First-principles data

Within r2SCAN meta-GGA, the (0001) surface of C2 Hf4 In3 in P3m1 is found to have a surface energy γ of 0.7 J m⁻². The (1 0 -1) surface of Cs1 O6 Rh3 in C2/m was studied in r2SCAN meta-GGA, where its surface energy γ equals 1.0 J m⁻². Within r2SCAN meta-GGA, the (1-11) surface of Li12Al13O26 in P1 is found to have a surface energy γ of 1.5 J m⁻². Within r2SCAN+rVV10, the (1 0 0) surface of Ba1 La2 Te4 in I-42d (remark: may be polar) is found to have a surface energy γ of 0.8 J m⁻². The (0 1 3) surface of orthorhombic cesium orthomolybdate was studied in r2SCAN meta-GGA, where its surface energy γ equals 0.2 J m⁻². Within r2SCAN+rVV10, the (10-10) surface of Cr1 Ga1 S3 in P31c is found to have a surface energy γ of 1.0 J m⁻². The (010) surface of La2Pb5Sn3 in Cmmm was studied in r2SCAN meta-GGA, where its surface energy γ equals 0.3 J m⁻². Within r2SCAN meta-GGA, the (1 1 1) surface of L12 Pt3Ga is found to have a surface energy γ of 1.6 J m⁻². Within r2SCAN+rVV10, the (211) surface of La3Pt3Bi4 in I-43d is found to have a surface energy γ of 1.0 J m⁻². Within r2SCAN+rVV10, the (0001) surface of Mo1 Nb1 S6 Tc1 in P63/m is found to have a surface energy γ of 0.2 J m⁻². The (010) surface of BeGa2Se4 in Pmn21 was studied in r2SCAN+rVV10, where its surface energy γ equals 0.3 J m⁻². The (0 0 1) surface of Al1 Cu1 Pt2 in P4/mmm was studied in r2SCAN meta-GGA, where its surface energy γ equals 1.7 J m⁻².